Crystal, Symmetry, Method, Remark, Result
ordered Ta2Al0.5Ga0.5, Cmmm, PET-OMat-S (machine-learned potential), -, formation energy per atom -0.13 eV atom⁻¹
NiCaF6, R-3, r2SCAN, doubtful, directional harmonic mean hole mass ⟨1/mh*⟩⁻¹ 4.190 mₑ
NiCo3Zr2, R-3m, BEEF-vdW, -, volume 13.9 Å³/atom
AuPd2Pt, P4/mmm, PBEsol, -, formation energy per atom -0.04 eV atom⁻¹